Simulation summary

Calculations on InGa₃Se₄ in P3m1, No. 156 with PBEsol+D3(BJ) yield an orientationally averaged effective hole mass (harmonic average) of 0.151 mₑ. Calculations on CdGeO₂ in P4/nmm, No. 129 with rev-vdW-DF2 (remark: doubtful) yield an orientationally averaged effective hole mass (harmonic average) of 1.253 mₑ.